{"formula": "KO4Br (001)", "sg": "No. 88", "case": "d_slab = 13.0 Å", "xc": "HSE06@PBE", "theoretical direct band gap [eV]": 5.196}
{"formula": "PbGeSi14", "sg": "P-42m", "case": "neutral Si vacancy (site 3 of 5), 32-atom cell, from the pure elements", "xc": "PET-OMat-S (machine-learned potential)", "defect formation energy [eV]": 2.72}
{"formula": "Ga5AlP3As3", "sg": "No. 1", "case": "Si dopant on an As site (Si_As) (next to 4 Ga), 1-in-9 replacement", "xc": "DFT (PBEsol)", "substitution energy [eV]": 1.43}
{"formula": "W2MoSiGe5", "sg": "C2", "xc": "DFT (PBEsol)", "remark": "doubtful: it includes the strain energy of another functional's geometry", "formation energy per atom [eV/atom]": -0.09}
{"formula": "Cd3SSe2", "sg": "Cm", "case": "neutral Cd vacancy (site 4 of 6), 36-atom cell", "xc": "DFT (r2SCAN)", "remark": "doubtful: the moment doesn't fit the electron count, so bands are partly filled on this k-mesh", "net spin magnetic moment per cell [μB]": 1.24, "highest spin magnetic moment among all atomic sites [μB]": 0.200}
{"formula": "GaSbSe2Te", "sg": "No. 160", "case": "ultrathin sheet, 1-layer slab", "xc": "PBE+D3(BJ)", "cleavage energy E_cl [J/m2]": 0.41}
{"formula": "PbI2", "sg": "P42/mnm", "case": "(001) surface, 9.5 Å film", "xc": "DFT-LDA", "ionization potential (IP) [eV]": 6.19}
{"formula": "AlW2 (001)", "sg": "No. 69", "case": "d_slab = 6.5 Å", "xc": "DFT (r2SCAN)", "work function [eV]": 5.77}